Calculated properties

| Crystal | Space group | System | Functional | Remark | Result |
|---|---|---|---|---|---|
| α-cristobalite SiO₂(101) with surface densities of 2.4 × 10^14 cm⁻² OSiMe3 and 2.4 × 10^14 cm⁻² OH | - | etch step (*O)Si(CH3)3 + H2O(g) → (*O)Si(CH3)2(OH) + CH4(g) (H2O replacing CH3), 1.63 nm^2 surface supercell | transition-state theory on ωB97M-V//r²SCAN+rVV10 | r2SCAN+rVV10 missed its lab check on barriers | base-10 logarithm of the forward rate per unoccupied site in s⁻¹, from the gas at 1 Torr, 250 °C -13.9; base-10 logarithm of the forward rate per unoccupied site in s⁻¹, from the gas at 1 Torr, 600 °C -7.5; log10 of the first-order rate constant in s⁻¹ for reaction of the adsorbed reactant at 25 °C -26.4; log10 of the first-order rate constant in s⁻¹ for reaction of the adsorbed reactant at 250 °C -9.7; log10 of the first-order rate constant in s⁻¹ for reaction of the adsorbed reactant at 600 °C -0.8 |
| amorphous HfO2 with 6.7 OH per nm² | - | reaction Hf(NMe2)4 → HfC8H24N4(H)* (in which the surface's O-H bond parts, with what it took from the surface in brackets; Hf(NMe2)4 = tetrakis(dimethylamido)hafnium) at a full inhibitor layer of hexamethyldisilazane (bound by SiMe3(NHSiMe3) + H* → SiC3H9* + SiC3H11N; 2.5 per nm²), 1.19 nm² cell | HSE06-D3(BJ)//r²SCAN+rVV10 | not checked against measurements; one patch of a glass that a learned potential made | transition-state energy referenced to the reactants at infinite separation -0.50 eV; transition-state energy relative to the adsorbed state 0.43 eV; change in transition-state energy due to the inhibitor (inhibited − uninhibited, most favorable site on each) 1.98 eV |
| MoO* on Si-terminated Mo₃Si(110) | - | - | rev-vdW-DF2 | - | shortest molybdenum-molybdenum bond from adsorbate to surface 2.42 Å; d_min(Mo–Si), adsorbate Mo to surface Si 2.54 Å; d_min(O–Si), adsorbate O to surface Si 1.72 Å; Mo–O bond length in the adsorbate 1.92 Å |
| perovskite CaNiH₃ | - | after r2SCAN structural relaxation | LAK | - | ballistic conductance per unit area across the (001) plane 0.448 ×10¹⁵ S/m²; ballistic conductance per unit area across the (110) plane 0.559 ×10¹⁵ S/m²; ballistic conductance per unit area across the (111) plane 0.611 ×10¹⁵ S/m² |
| gas-phase dissociative electron attachment e⁻ + Ge(OMe)2 → Ge(OMe)⁻ + OCH3 | - | - | CCSD(T)//ωB97X-D3(BJ) | not checked against measurements | thermochemical reaction threshold ΔE(0 K) 3.35 eV |
| C in place of one Ti atom 5.1 Å below the Si/Ti-terminated Ti5Si3(0001) surface | - | C relaxes off the site | BEEF-vdW on rescaled rev-vdW-DF2 geometries | the same calculation in rev-vdW-DF2 missed its lab check on pure metals | formation energy of substitutional C at the Ti site with respect to CH₄(g) − 2 H₂(g) and Ti(s) 3.57 eV |
| Si | - | Zn–Zn complex (Zn_{Si}–Zn_{Si}), charge +1, spin 1/2, about C2h symmetry, nucleus: Si with 3 Si at 2.34 to 2.36 Å and 1 Zn at 2.37 Å, with the most spin, mean of 2 alike | HSE06 | probably depends on the cell's size; sensitive to the k-mesh; the isotropic part lacks core polarization | ²⁹Si a_iso -31.2 MHz; b(²⁹Si) (A∥ = a + 2b) -15.2 MHz |
| rhombohedral perovskite LaAlO₃ | - | substitutional N on the O site (N_{O}), most favourable atomic arrangement for each defect charge | HSE06 | not checked against measurements | acceptor level (0/-1) above E_v 1.95 eV |
| BaZn5 | Cmcm | r2SCAN structure, axes c < b < a | PBEsol + Boltzmann transport with a constant mean free path | the same calculation in r2SCAN missed its lab check | 295 K ordinary Hall coeff. (low field, B along a, − for electrons, + for holes) 9.89 ×10⁻¹⁰ m³/C; normal Hall coefficient at 295 K (low field along b, negative for n-type conduction) 5.55 ×10⁻¹⁰ m³/C; ordinary weak-field Hall coefficient at 295 K with the field along the c axis (negative for electron-like carriers) -0.037 ×10⁻¹⁰ m³/C; 295 K ordinary Hall coeff. (low field, avg. over directions, − for electrons, + for holes) 5.13 ×10⁻¹⁰ m³/C |
| gas-phase dissociative ionization e⁻ + AsH2(vinyl) → AsH(vinyl) + H⁺ + 2 e⁻ | - | - | ωB97M-V//ωB97X-D3(BJ) | not checked against measurements | thermochemical reaction threshold ΔE(0 K) 16.39 eV |
| abstraction reaction AlF₃ + CH₃ → AlF₂ + CH₃F in the gas phase | - | - | transition-state theory with Eckart tunneling on ωB97M-V//ωB97X-D3(BJ) | - | log10 of the fraction of collisions leading to reaction at 100 °C (high-pressure limit) -30.0; log10 of the fraction of collisions leading to reaction at 200 °C (high-pressure limit) -24.4; log10 of the fraction of collisions leading to reaction at 300 °C (high-pressure limit) -20.7; log10 of the fraction of collisions leading to reaction at 400 °C (high-pressure limit) -18.0 |
| InMe3 adsorbed on bare rutile TiO2(110) | - | coverage 0.87 per nm², reacted: split into InC2H6 (on O) and CH3 (on O), 1 In-C bond opened | rev-vdW-DF2//r²SCAN+rVV10 | not checked against measurements; electrons probably enter the slab's conduction band, so it's sensitive to the cell and method; depends on the slab's thickness; other products may be lower | reactive adsorption energy from the gas (negative if exothermic) -1.45 eV |